Hf4Sb2AsP(11-20) surface (P-3m1), 3.8 Å thick film
functional: HISS
DOS near EF (about ±0.2 eV): 0.361 states/eV per atom

WRu2Zn(110) surface (P4/mmm), 6.5 Å thick film
functional: HISS
DOS near EF (about ±0.2 eV): 0.631 states/eV per atom

Sc4Cu2ZnAl (R-3m), (11-20) surface, 9.3 Å film
functional: DFT (r2SCAN)
DOS near EF (about ±0.2 eV): 0.878 states/eV per atom

Ca3Ni4In4(001) surface (I-43m), 7.7 Å thick film
functional: DFT (r2SCAN)
DOS near EF (about ±0.2 eV): 0.688 states/eV per atom

Sc2MnFeCGe2(010) surface (Cm), 7.3 Å thick film
functional: DFT-PBEsol
DOS near EF (about ±0.2 eV): 0.761 states/eV per atom
spin polarization P close to the Fermi level: -4.63 %
max. atomic spin moment ms: 1.994 μB

Sr2Au2Al (Fdd2)
functional: DFT (r2SCAN)
DOS near EF (about ±0.2 eV): 0.609 states/eV per atom

KZrTe2(11-20) surface (R3m), 6.1 Å thick film
functional: HISS+SOC
DOS near EF (about ±0.2 eV): 0.185 states/eV per atom

PdAuAl4(101) surface (P4/mmm), 13.7 Å thick film
functional: DFT (r2SCAN)
DOS near EF (about ±0.2 eV): 0.414 states/eV per atom

Mg3Y3IrZn2(10-10) surface (P-62m), 6.2 Å thick film
functional: DFT-PBEsol
DOS near EF (about ±0.2 eV): 1.065 states/eV per atom

W2TiSiC4(11-20) surface (P3m1), 6.4 Å thick film
functional: DFT-PBEsol
remark: doubtful: the cells may differ in a second way, such as a distortion that only some of them made, so their differences needn't come from the stated change
DOS near EF (about ±0.2 eV): 0.351 states/eV per atom

Ti4GeC2Bi(11-20) surface (P-6m2), 4.7 Å thick film
functional: hybrid DFT (HSE06)
DOS near EF (about ±0.2 eV): 0.260 states/eV per atom

NbCo2B2(010) surface (Cmc21), 9.5 Å thick film
functional: DFT (r2SCAN)
DOS near EF (about ±0.2 eV): 0.669 states/eV per atom

Pt10GeSi4 (C2/m), (110) surface, 10.7 Å film
functional: MS1
DOS near EF (about ±0.2 eV): 0.409 states/eV per atom

Fe5Si(010) surface (Cmmm), 11.8 Å thick film
functional: HSEsol
DOS near EF (about ±0.2 eV): 0.365 states/eV per atom
spin polarization P close to the Fermi level: -39.28 %
max. atomic spin moment ms: 3.107 μB

NiSnSb (R-3m), (0001) surface, 7.0 Å film
functional: hybrid DFT (HSE06)
DOS near EF (about ±0.2 eV): 0.455 states/eV per atom

V3Ru(110) surface (Fm-3m), 6.3 Å thick film
functional: r2SCAN+SOC
DOS near EF (about ±0.2 eV): 1.185 states/eV per atom

Pd2Au2Bi, (100) slab, slab thickness of about 14 Å, surface indexed in the ordered cell
functional: DFT-PBEsol
DOS near EF (about ±0.2 eV): 0.522 states/eV per atom

NiTi(010) surface (Pnma), 6.1 Å thick film
functional: hybrid DFT (HSE06)
DOS near EF (about ±0.2 eV): 0.826 states/eV per atom

Sn2SbSe4(100) surface (Fdd2), 10.4 Å thick film
functional: DFT (r2SCAN)
DOS near EF (about ±0.2 eV): 0.242 states/eV per atom

Ta3V2Mo3(010) surface (Immm), 4.5 Å thick film
functional: r2SCAN+SOC
DOS near EF (about ±0.2 eV): 1.241 states/eV per atom

Hf8Sn (I4/mmm), (100) surface, 18.9 Å film
functional: DFT (r2SCAN)
DOS near EF (about ±0.2 eV): 0.969 states/eV per atom

Zr2PtGe(010) surface (P21/m), 7.8 Å thick film
functional: vdW-DF3-opt1
DOS near EF (about ±0.2 eV): 0.765 states/eV per atom

Rh2WO6(001) surface (P42/mnm), 4.5 Å thick film
functional: BLYP
DOS near EF (about ±0.2 eV): 0.831 states/eV per atom

MgSc5Ni4 (P4/mmm), (110) surface, 4.5 Å film
functional: r2SCAN+rVV10
DOS near EF (about ±0.2 eV): 0.857 states/eV per atom

Co3Cu2 (R-3m)
functional: DFT-PBEsol
DOS near EF (about ±0.2 eV): 0.813 states/eV per atom
spin polarization P close to the Fermi level: -58.58 %
VRH shear modulus G: 95.00 GPa
E_Hill: 246.9 GPa
single-crystal elastic constant C11: 379.9 GPa
single-crystal elastic constant C12: 146.3 GPa

MgSc3Au2 (P4/mmm)
functional: DFT-PBEsol
DOS near EF (about ±0.2 eV): 0.966 states/eV per atom
VRH shear modulus G: 33.98 GPa
E_Hill: 88.76 GPa
single-crystal elastic constant C11: 119.1 GPa
single-crystal elastic constant C12: 72.96 GPa
single-crystal elastic constant C13: 63.88 GPa

TaAl(110) surface (I41/amd), 11.1 Å thick film
functional: DFT (r2SCAN)
DOS near EF (about ±0.2 eV): 0.645 states/eV per atom

Co4InO8(001) surface (F-43m), 8.1 Å thick film
functional: DFT (r2SCAN)
DOS near EF (about ±0.2 eV): 0.368 states/eV per atom
spin polarization P close to the Fermi level: -81.16 %
max. atomic spin moment ms: 0.379 μB

NbTi5C6(010) surface (C2/m), 4.6 Å thick film
functional: hybrid DFT (HSE06)
DOS near EF (about ±0.2 eV): 0.426 states/eV per atom

Ca4Au2Ge (R-3m)
functional: DFT (r2SCAN)
DOS near EF (about ±0.2 eV): 0.291 states/eV per atom

ScPd2Sn, (10-10) film, about 12 Å thick (on the ordered crystal's own axes), with Ni for the outermost Pd
functional: DFT-PBEsol
DOS near EF (about ±0.2 eV): 0.614 states/eV per atom

BaIrGa2 (P63/mmc), (10-10) surface, 11.1 Å film
functional: DFT (r2SCAN)
DOS near EF (about ±0.2 eV): 0.719 states/eV per atom